Computed values

Pt2NiCu9 [Cmmm], neutral B interstitial, 24-atom cell, from the pure elements by PET-OMat-S (machine-learned potential) -> ΔE_f 0.37 eV
CdHf3Mg2N6 [#157] by LDA (VWN) (remark: doubtful: it includes the strain energy of another functional's geometry) -> enthalpy of mixing ΔH_mix from the P3m1 end members MgHfN2 and CdHfN2 -5.144 meV/atom
Sc3Co2Al4 [P-6] by PBEsol+DMFT -> largest persistent d-electron local moment in the paramagnet 0.354 μ_B, largest unscreened (instantaneous) d-shell local moment 1.415 μ_B
AlRu3Sc2 [#65] by MS-B86bl (remark: doubtful: it includes the strain energy of another functional's geometry) -> ΔE_f -0.52 eV atom⁻¹
Ga6Al2P7Sb [P1], In substituting for Al (next to 2 P and 2 Sb), 1 in 4 by DFT-HSE06 -> theoretical max. energy gap near E_F 1.228 eV, theoretical highest occupied to lowest unoccupied eigenvalue gap 1.228 eV
Al8CaFe4 [#12], V_Al× (14-fold site), vs. pure elements, 26 atoms/cell by MACE-MPA-0 (machine-learned potential) -> ΔE_f 1.99 eV
CTi3 (100) surface [#71], 9.1 Å thick film by DFT-HSE06 -> work function 3.07 eV
CaK2S4Sn2 (010) surface [#12], 4.0 Å thick film by r2SCAN+rVV10 -> ionization energy 4.70 eV
F6HfRb2 (11-20) surface [#164], 12.2 Å thick film by N12-SX -> theoretical band gap 8.01 eV
B4MoV2 (100) surface [#71], 7.5 Å thick film by HSE12s -> theoretical band gap 0.00 eV
MoTa3W5 [#44] by EAM (force field) -> polycrystalline transverse sound velocity 2.575 km/s, Debye temperature derived from elastic moduli 336.9 K
Cr6Rh5Pt [Immm] by PET-OMat-S (machine-learned potential) -> K_0 103 GPa
VW (101) surface [#129], 8.2 Å thick film by DFT-PBEsol -> work function 4.29 eV
Hf3OZn (110) surface [#63], 6.4 Å thick film by DFT-HSE06 (remark: doubtful: it includes the strain energy of another functional's geometry) -> E_surf 2.05 J m⁻²
IrBiP [P21/c], (110) surface, 8.6 Å film by DFT-r2SCAN -> E_surf 1.30 J m⁻²
Al2Cu2Ni (010) surface [#8], 3.5 Å thick film by DFT-r2SCAN -> theoretical band gap 0.00 eV